[DFT (r2SCAN)] tetragonal Ti2Ni2Pt in P4/mbm: calculated band gap including spin-orbit coupling = 0.00 eV
[DFT (r2SCAN)] SrNiRhSb2 in P4/nmm: calculated band gap including spin-orbit coupling = 0.00 eV
[r2SCAN+rVV10] tetragonal Ag3GeTe4 in I-42m: calculated band gap including spin-orbit coupling = 0.00 eV
[r2SCAN+rVV10] rhombohedral InSnPo in R-3m: calculated band gap including spin-orbit coupling = 0.14 eV
[DFT (r2SCAN)] Cm(CN2)Cl in P21/m: calculated band gap including spin-orbit coupling = 3.11 eV
[DFT (r2SCAN)] triclinic Ti3Ta2Mo in P-1: calculated band gap including spin-orbit coupling = 0.00 eV
[DFT (r2SCAN)] tetragonal SmIr2Ge2 in P4/nmm (remark: 4f levels left out): calculated band gap including spin-orbit coupling = 0.00 eV
[DFT (r2SCAN)] orthorhombic CaIrAs in Cmcm: calculated band gap including spin-orbit coupling = 0.00 eV
[DFT (r2SCAN)] monoclinic Sr2Ir2Sn in C2/c: calculated band gap including spin-orbit coupling = 0.00 eV
[hybrid DFT (HSE06)] SnTe3 in P4/mmm: calculated band gap including spin-orbit coupling = 0.00 eV
[r2SCAN+U] Tl2MnOsO6 in Fm-3m: calculated band gap including spin-orbit coupling = 0.00 eV
[hybrid DFT (HSE06)] tetragonal Sr5PbP2 in I4/mcm: calculated band gap including spin-orbit coupling = 0.00 eV